Calculated properties

Task: estimate the PBE0 result for the N–Mg complex (NB–MgB) in h-BN (space group P6_3/mmc, No. 194).
Answer: association energy (Mg_B^{+} + N_B^{+} -> (Mg_B–N_B)^{2+}, energy released on pairing) 1.34 eV, association energy (Mg_B^{0} + N_B^{+} -> (Mg_B–N_B)^{+}, energy released on pairing) 2.06 eV, association energy (Mg_B^{-} + N_B^{+} -> (Mg_B–N_B)^{0}, energy released on pairing) 2.04 eV and association energy (Mg_B^{-} + N_B^{0} -> (Mg_B–N_B)^{-}, energy released on pairing) 0.53 eV

Q: What does DFT (r2SCAN) give for the (10-10) face of hexagonal ScCo3B2 (space group P6/mmm, No. 191) (top layer B, then 2 Co)?
A: The vacuum work function is 5.4 eV.

Task: estimate the DFT (r2SCAN) result for the (11-20) surface of AgAl3(BO3)4 (space group R32) (ending in 4 O over 2 Al).
Answer: vacuum work function 7.6 eV

Q: What does r²SCAN+rVV10 give for the (100) surface of C4H8CuN4O8 (space group C2/c) (ending in H over CN, from the bulk band edges)?
A: The electron affinity (EA) is 4.3 eV.